NiMg$_{4}$O$_{5}$ [C2/m] by GW (G0W0 from r²SCAN) -> VBM splitting between the two spin channels 0.22 eV, abs(E$_{CBM}$↑ − E$_{CBM}$↓) 0.49 eV
ordered Sr$_{0.5}$Ca$_{1.5}$Ge [Pmc2$_{1}$], boron on the germanium site, Wyck. 2a, frac. coords. 0 0.36 0.76 by HSE06 -> (+1/0) donor level above the valence band 0.04 eV, (+1/0) donor level below the conduction band 0.78 eV, (0/-1) acceptor level above the valence band 0.46 eV, (0/-1) acceptor level below the conduction band 0.36 eV
CoP2O6 [C2/c], at 600 K by r²SCAN+U -> median mean free path of heat-carrying phonons 3.4 nm, median group velocity of heat-carrying phonons 2.5 km/s, median τ of heat-carrying phonons 1.5 ps
Mn$_{4}$Ti$_{5}$Mg [P4/mmm] by r²SCAN+SOC -> MAE/V -0.039 MJ/m³, E$_{MAE}$ -0.018 meV per magnetic atom
Al$_{2}$MgGeN$_{4}$ [I$\bar{4}$2m] by r2SCAN -> n$_{o}$ 2.108, refractive index n$_{c}$ (E ∥ c) 2.155
SnAuLa [P6$_{3}$mc] by r2SCAN -> Au quadrupolar coupling magnitude 276 MHz, highest NQR transition frequency for Au 138 MHz
AgCu$_{7}$ [Fm$\bar{3}$m] by r2SCAN -> lowest plasmon frequency 9.52 eV
Rb$_{2}$CdSe$_{2}$O$_{6}$ [R$\bar{3}$m], missing cadmium atom, at the chemical potential limit most favorable to the defect by r²SCAN with HSE06 band edges (remark: further charges may be stable) -> formation energy (charge +4, Fermi level at VBM) 3.85 eV
diopside (CaMgSi2O6) [C2/c], neutral Mg vacancy, Mg-rich by r2SCAN (remark: ends as Ca on Mg's site beside a vacancy of Ca) -> formation enthalpy 10.62 eV
IrLa$_{2}$Cl [R$\bar{3}$m] by r²SCAN+rVV10 -> Ir quadrupolar coupling magnitude 331 MHz, highest NQR transition frequency for Ir 165 MHz
GaFeRh$_{2}$ [P4/mmm] by r²SCAN+SOC -> Fe orbital magnetic moment (spin quantization axis along c) 0.063 μ_B, orbital moment μ$_{L}$ of Fe for spins parallel to the a axis 0.051 μ_B
Mn$_{5}$Nb$_{4}$Sc [P4/mmm] by r2SCAN -> Weiss temperature 953 K
La6IrSb2 [P-62m], 121Sb Mössbauer spectrum by r²SCAN+rVV10 -> eQV_zz(Sb) -0.63 mm/s, zz component of the Sb electric-field-gradient tensor in its principal axis system 1.45 ×10²¹ V/m², asymmetry parameter of the electric field gradient at Sb 0.56
V$_{2}$CrTe$_{6}$ [C2/m] by r²SCAN+SOC -> MAE/V 0.26 MJ/m³, E$_{MAE}$ 0.13 meV per magnetic atom
bixbyite-type Sm$_{2}$O$_{3}$ by r2SCAN -> ΔH$_{f}$ -3.72 eV/atom; vs lab value: formation enthalpy -1827.4 kJ/mol (cubic C-type, 298.15 K)
AuBa$_{4}$AsO [Cmcm] by r²SCAN+rVV10 -> zz component of the Au electric-field-gradient tensor in its principal axis system 35.9 ×10²¹ V/m², asymmetry parameter of the electric field gradient at Au 0.13, Au quadrupolar coupling magnitude 474 MHz, highest NQR transition frequency for Au 238 MHz
Y2IrAuC [P4/mmm], 193Ir Mössbauer spectrum by r2SCAN -> electric quadrupole splitting at the iridium nucleus -10.52 mm/s, zz component of the Ir electric-field-gradient tensor in its principal axis system -68.2 ×10²¹ V/m², asymmetry parameter of the electric field gradient at Ir 0.00
SbSiTe3 [R-3], Br on Te's site by HSE06 (remark: further charges may be stable) -> (+1/-1) transition level above the valence band 0.77 eV, (+1/-1) transition level below the conduction band 0.15 eV
Bi$_{4}$Ni$_{4}$Hf$_{3}$ [I$\bar{4}$2m], missing hafnium atom, crystallographic site 4d, (x, y, z) = (0, 0.5, 0.25) by HSE06 -> (-3/-4) transition level above the valence band 0.53 eV, (-3/-4) transition level below the conduction band 0.02 eV
RhBaAsO$_{6}$ [P312] by r2SCAN -> one-dimensional rms displacement of Ba atoms at 0 K 0.039 Å, one-dimensional rms displacement of Rh atoms at 0 K 0.031 Å, one-dimensional rms displacement of As atoms at 0 K 0.035 Å, one-dimensional rms displacement of O atoms at 0 K 0.056 Å
CuFeY$_{2}$ [Amm2] by r²SCAN+SOC -> Fe orbital magnetic moment (spin quantization axis along c) 0.064 μ_B, μ$_{orb}$ of Fe (spins ∥ b) 0.050 μ_B
La3Ir2Sn7 [Cmmm] by r2SCAN -> zz component of the Ir electric-field-gradient tensor in its principal axis system -3.88 ×10²¹ V/m², asymmetry parameter of the electric field gradient at Ir 0.18, Ir quadrupolar coupling magnitude 76.5 MHz, highest NQR transition frequency for Ir 38.4 MHz
Al$_{3}$CuAs$_{2}$Se$_{2}$ [P$\bar{4}$m2] by r2SCAN (remark: signs depend on the cell's orientation) -> electronic contribution to the electro-optic coefficient r51 -0.63 pm/V, electronic contribution to the electro-optic coefficient r13 -0.65 pm/V
AlPO$_{4}$ [I$\bar{4}$], evaluated at temperature T = 300 K by r2SCAN -> frequency at which the normalised accumulated lattice thermal conductivity for 100 nm crystallites reaches 50% 95 cm-1, frequency at which the normalised accumulated lattice thermal conductivity for 100 nm crystallites reaches 90% 209 cm-1